Calculated properties

low-cristobalite SiO2(101) (single-silanol coverage: 4.9 nm⁻²), band of the Mo-N stretch of N bonded to two C and Mo (mixed with the rock of CH3 bonded to C; skeletal bend at Mo bonded to three N and O; one mode per cell) at the reacting site after the step O-H* + Mo(NtBu)2(NMe2)2 → O-Mo(NtBu)2(NMe2)* + HNMe2, 1.6 nm² cell
functional: rev-vdW-DF2
remark: such values missed their lab check in r2SCAN+rVV10; the product may have lower forms
harmonic vibrational wavenumber ν̃: 569 1/cm

H-passivated Si(111) surface with one H bonded to each top-layer Si, band of the symmetric C-H stretch of CH3 bonded to N (3 modes per cell) at the reacting site after the step Si-H* + Hf(NEtMe)4 → Si-Hf(NEtMe)3* + HNEtMe, 1.2 nm² cell
functional: r²SCAN+rVV10
remark: the product may have lower forms
harmonic vibrational frequency (intensity-weighted average): 2934 1/cm
Morse estimate of the anharmonic vibrational wave number: 2798 1/cm
vibrational wavenumber in the harmonic approximation with hydrogen exchanged for deuterium: 2105 1/cm

monoclinic HfO2 (P21/c), N on O's site next to N on O's site, charge +1, at a 3-fold site of O, C1 symmetry, local vibrational mode: the only one, mainly a stretch of N-N
functional: HSE06 at r²SCAN's lattice
remark: its lab check passed, but had no case like this
ω_harm: 1167 1/cm

beta-Si3N4 (P6_3/m), pair made of a silicon-on-nitrogen antisite and germanium on the silicon site, charge +3, Cs symmetry, local vibrational mode: the 3rd highest of 4, mostly of atoms other than the defect's Si, in a phonon gap
functional: HSE06 at r²SCAN's lattice
remark: its lab check passed, but had no case like this; may lie within the host's longitudinal optical band
ω_harm: 767 1/cm